When Cl on O's site next to Zr on Al's site in alpha-Al2O3 in R-3c is calculated with HSE06 hybrid DFT (remark: Cl_O–Zr_Al(-2) has rearranged away from the named sites; the host may rearrange around Cl_O–Zr_Al(-2); another spin is within 0.1 eV), the net spin moment (charge -2) is 0 μB.